With LAK on r²SCAN geometries, we obtain for an O atom (bonded to 2 Ga and 2 Zn at 1.84 to 2.26 Å) in amorphous InGaZnO4 (cooled at 270 K/ps) (defect-free, quenched sample 8) (remark: such values missed their lab check; a learned potential made the glass) a quadrupole coupling C_Q of ¹⁷O of -3.13 MHz.